First-principles data

ZrO₂ in the tetragonal P42/nmc structure with Ta replacing 3.12% of the cations and N replacing 1.56% of the anions (fully relaxed, single Zr₃₁TaO₆₃N SQS) was studied in r2SCAN+rVV10 (remark: this method missed its lab check), where its energy relative to the polar Pca21 phase equals 28.5 meV per formula unit.